HSE12s gives a sheet of Mo2S2SeTe (+2.4% biaxial strain in its plane) a spectral absorptance of the suspended film at a wavelength of 589 nm of 5.717 % and a spectral absorptance of the suspended film at a wavelength of 193 nm of 12.94 %. DFT-HSE06 predicts that a sheet of Sn2SeTe has a spectral absorptance of the suspended film at a wavelength of 589 nm of 27.23 % and a spectral absorptance of the suspended film at a wavelength of 193 nm of 8.558 %.